DFT results

GW (G0W0 from r2SCAN) predicts that Ac3Sb2N (space group Pnma) (start: r²SCAN) has a computed band-gap energy of 0.67 eV.

DFT-HSE06 predicts that SnHPO3 (space group P-3, no. 147) has a computed band-gap energy of 3.74 eV.